DFT results

Task: estimate the vdW-DF-C09 result for the (11-20) surface of Ba2AuCuAs2 in P-6m2 (6.6 Å film) (remark: doubtful: it includes the strain energy of another functional's geometry).
Answer: surface energy 1.01 J/m2